Calculated properties

The (110) face of wurtzite-stannite Ag2ZnSiS4 (10.0 Å thick film) was studied in mBEEF, where its electron affinity χ equals 3.40 eV.
Within r²SCAN, the (110) face of In2GaAs3 in C222_1, orthorhombic (5.7 Å thick film) is found to have an electron affinity χ of 3.91 eV.
The (10-10) face of VMoF6 in R-3, rhombohedral (7.4 Å thick film) was studied in r²SCAN, where its electron affinity χ equals 6.34 eV.
Within HSE, the (111) face of cubic cesium hafnium bromide (12.4 Å thick film) is found to have an electron affinity χ of 2.47 eV.
The (100) face of Cd2Hg2ZnS5 in I-4m2, tetragonal (4.0 Å thick film) was studied in r²SCAN, where its electron affinity χ equals 3.93 eV.
Within MGGAC, a (001) thin film of Na2TiO3 (roughly 8 Å in thickness, outermost Na sites occupied by Li) is found to have an electron affinity χ of 2.55 eV.
Within HSE, a neutral Te monovacancy (V_{Te}) (site 4 of 4) in a sheet of Ga6Te4SeS (60 atoms/cell) (remark: doubtful) is found to have an electron affinity χ of 4.14 eV.
Within GGA-PBEsol, the (010) face of BaMgS2 in Pmmn, orthorhombic (12.5 Å thick film) is found to have an electron affinity χ of 2.67 eV.